Ca2Y2Au3 [R-3m] | r2SCAN meta-GGA | avg. Bader charge (Ca): 1.36 e | avg. Bader charge (Y): 1.61 e | avg. Bader charge (Au): -1.98 e
LaAuAs [P3m1] | r2SCAN meta-GGA | avg. Bader charge (La): 1.65 e | avg. Bader charge (Au): -0.96 e | avg. Bader charge (As): -0.70 e
CaPtP [I41md] | r2SCAN meta-GGA | avg. Bader charge (Ca): 1.46 e | avg. Bader charge (Pt): -0.91 e | avg. Bader charge (P): -0.55 e
Ni2RhIr [I-4m2] | r2SCAN meta-GGA | avg. Bader charge (Ni): 0.21 e | avg. Bader charge (Rh): -0.08 e | avg. Bader charge (Ir): -0.34 e
ScMgNiRu [F-43m] | r2SCAN meta-GGA | avg. Bader charge (Sc): 1.48 e | avg. Bader charge (Mg): 1.56 e | avg. Bader charge (Ni): -1.18 e | avg. Bader charge (Ru): -1.86 e
LiPmTe2 [R-3m] | r2SCAN+rVV10 | avg. Bader charge (Li): 0.91 e | avg. Bader charge (Pm): 1.75 e | avg. Bader charge (Te): -1.33 e
LaAuGa3 [I4mm] | r2SCAN meta-GGA | avg. Bader charge (La): 1.55 e | avg. Bader charge (Au): -1.34 e | avg. Bader charge (Ga): -0.07 e
Y8C3OS4 [R-3m] | r2SCAN meta-GGA | avg. Bader charge (Y): 1.83 e | avg. Bader charge (C): -2.33 e | avg. Bader charge (O): -1.55 e | avg. Bader charge (S): -1.53 e
V2Rh [C2/m] | r2SCAN meta-GGA | avg. Bader charge (V): 0.65 e | avg. Bader charge (Rh): -1.30 e
C4H4Cl6Ga2N2 [P21/c] | r2SCAN+rVV10 | avg. Bader charge (Ga): 1.67 e | avg. Bader charge (C): 0.57 e | avg. Bader charge (N): -1.36 e | avg. Bader charge (H): 0.17 e | avg. Bader charge (Cl): -0.60 e
ScTaC [Pmmn] | r2SCAN meta-GGA | avg. Bader charge (Sc): 1.37 e | avg. Bader charge (Ta): 0.84 e | avg. Bader charge (C): -2.21 e
NiCoSe2 [P-4m2] | r2SCAN+rVV10 | avg. Bader charge (Ni): 0.29 e | avg. Bader charge (Co): 0.57 e | avg. Bader charge (Se): -0.43 e
Ta2NbAl2 [P4/mbm] | r2SCAN meta-GGA | avg. Bader charge (Ta): -0.02 e | avg. Bader charge (Nb): 0.43 e
alpha-ZnP2 [P43212] | r2SCAN meta-GGA | avg. Bader charge (Zn): 0.65 e | avg. Bader charge (P): -0.33 e
1T-MnSe2 | r2SCAN+rVV10 | avg. Bader charge (Mn): 1.15 e | avg. Bader charge (Se): -0.58 e
Mo17O47 [P1] | r2SCAN+U | avg. Bader charge (Mo): 2.82 e | avg. Bader charge (O): -1.02 e